First-principles data

| formula | system | functional | remark | result |
|---|---|---|---|---|
| SiC (polytype 4H, P63mc) with 7.6×10²⁰ cm⁻³ of Zn impurities at 1.56% occupancy of the Si sublattice | periodic array of neutral dopants, site beside 4 C (hexagonal), at the undoped r2SCAN lattice, site symmetry 3m, no spin-orbit coupling | TASK on r2SCAN geometries | not checked against measurements; another form is close in energy, and other methods may prefer it; one dopant per cell can't show mixed charge states | number of mobile carriers per dopant in the bands of the host 0.00 |
| geminal-silanol-terminated α-quartz SiO<sub>2</sub>(0001) (9.7 OH nm⁻²) | etch step (*O)SiF3 + HCl(g) + NH3(g) → *OH + NH3(g) + SiClF3(g) (HCl breaking the last Si-O back bond, with NH3 as the proton's relay; once the site has reacted with 1 HF), 1.44 nm² cell | r2SCAN+rVV10 | this method missed its lab check on barriers; a barrierless path may exist; a higher saddle may lie on the way; the saddle covers only a later part of the step; the saddle covers only part of the step | reverse activation energy relative to the adsorbed products 0.43 eV |